Calculated properties

scalar-relativistic r²SCAN run on an isolated pair of neutral O and Cr atoms, lowest electronic state found finished: highest occupied orbital energy (0.9 Å apart) = -2.71 eV, highest occupied orbital energy (1 Å apart) = -2.92 eV, highest occupied orbital energy (1.1 Å apart) = -3.40 eV, highest occupied orbital energy (1.2 Å apart) = -3.43 eV, highest occupied orbital energy (1.3 Å apart) = -3.78 eV, highest occupied orbital energy (1.4 Å apart) = -4.16 eV
scalar-relativistic r²SCAN run on isolated neutral P–K diatomic system, lowest electronic state identified finished: highest occupied orbital energy (0.15 Å apart) = -3.82 eV, highest occupied orbital energy (0.2 Å apart) = -3.33 eV, highest occupied orbital energy (0.25 Å apart) = -3.23 eV, highest occupied orbital energy (0.3 Å apart) = -3.11 eV, highest occupied orbital energy (0.35 Å apart) = -6.45 eV, highest occupied orbital energy (0.4 Å apart) = -7.97 eV
scalar-relativistic r²SCAN run on isolated neutral Sn–Xe diatomic system, lowest electronic state identified finished: highest occupied orbital energy (0.8 Å apart) = -3.14 eV, highest occupied orbital energy (0.9 Å apart) = -2.51 eV, highest occupied orbital energy (1 Å apart) = -2.91 eV, highest occupied orbital energy (1.1 Å apart) = -3.19 eV, highest occupied orbital energy (1.2 Å apart) = -3.39 eV, highest occupied orbital energy (1.3 Å apart) = -3.51 eV
scalar-relativistic r²SCAN run on isolated neutral Ge–Nb diatomic system, lowest electronic state identified finished: highest occupied orbital energy (0.7 Å apart) = -4.75 eV, highest occupied orbital energy (0.8 Å apart) = -4.56 eV, highest occupied orbital energy (0.9 Å apart) = -4.13 eV, highest occupied orbital energy (1 Å apart) = -3.60 eV, highest occupied orbital energy (1.1 Å apart) = -3.12 eV, highest occupied orbital energy (1.2 Å apart) = -4.02 eV